Calculated properties

formula, symmetry, case, functional, result
tetragonal Hf₅MnZn₄, "P4/mmm, #123", -, PBEsol+SOC, ωp 2.2 eV; root mean square electron velocity on the Fermi surface 0.32 ×10⁶ m/s; ħω_ln 14 meV; λ-weighted rms phonon frequency √⟨ω²⟩ 18 meV; electron-phonon coupling constant λ times mean square phonon energy 55 meV²; phonon energy at 50% of the integrated e-ph coupling strength λ 15 meV
orthorhombic BaYAgTe₃, "Cmcm, #63", -, HSE06+SOC, a-axis electrical conductivity per relaxation time σ/τ of the undoped material at 600 K 0.00012 ×10¹⁸ per Ω m s; a-axis electrical conductivity per relaxation time σ/τ of the undoped material at 900 K 0.0076 ×10¹⁸ per Ω m s; intrinsic b-axis conductivity normalised by the relaxation time τ at 600 K 4.7e-05 ×10¹⁸ per Ω m s; intrinsic b-axis conductivity normalised by the relaxation time τ at 900 K 0.0032 ×10¹⁸ per Ω m s; intrinsic c-axis conductivity normalised by the relaxation time τ at 600 K 6.3e-05 ×10¹⁸ per Ω m s; intrinsic c-axis conductivity normalised by the relaxation time τ at 900 K 0.0040 ×10¹⁸ per Ω m s
monoclinic NaY(PO₄)F, "C2/m, #12", -, r²SCAN, "rms vibrational amplitude of P in the a direction at 298 K 0.066 angstrom; RMS atomic displacement (P, b axis, 298 K) 0.067 angstrom; root-mean-square displacement of phosphorus along the c axis at 298 K 0.060 angstrom; rms vibrational amplitude of O in the a direction at 298 K 0.096 angstrom; RMS atomic displacement (O, b axis, 298 K) 0.103 angstrom; root-mean-square displacement of oxygen along the c axis at 298 K 0.088 angstrom"
cubic hafnium oxysulfide, "P2₁3, #198", 600 K, r²SCAN, median free path of the heat carriers 24 nm; median group velocity of heat-carrying phonons 2.4 km s⁻¹; median τ of heat-carrying phonons 8.4 ps
orthorhombic BaNiC₂, "Amm2, #38", -, r²SCAN, "rms vibrational amplitude of C in the a direction at 298 K 0.096 angstrom; RMS atomic displacement (C, b axis, 298 K) 0.068 angstrom; root-mean-square displacement of carbon along the c axis at 298 K 0.079 angstrom"
monoclinic nickel metasilicate, "C2/c, #15", -, r²SCAN+U, vibrational free energy F_vib at T = 50 K 88 meV per atom; vibrational free energy F_vib at T = 100 K 87 meV per atom; vibrational free energy F_vib at T = 200 K 80 meV per atom; vibrational free energy F_vib at T = 298 K 68 meV per atom; vibrational free energy F_vib at T = 600 K -3 meV per atom; vibrational free energy F_vib at T = 1000 K -150 meV per atom
orthorhombic yttrium oxycarbonate, "Cmcm, #63", -, r²SCAN, average longitudinal optical (LO) phonon energy 65 meV
monoclinic Cr(SO₄)F, "C2/c, #15", -, r²SCAN+U and HSE06, highest longitudinal-optic (LO) polar mode frequency 1270 cm^-1